## tetragonal BaCaSi (space group P4/nmm)
DD-RSH-CAM with spin-orbit coupling results
calculated band gap: 0.3 eV

## monoclinic CuAu$_{5}$In(10$\bar{2}$) surface (space group P2$_{1}$/m)
r2SCAN meta-GGA results
surface energy: 0.8 J/m²